DFT results

[r2SCAN+rVV10] CaLa2N (R3m, no. 160): product of resistivity and electron mean free path along the least favourable axis = 82.8 ×10⁻¹⁶ Ω m², transport spin polarisation = -7 %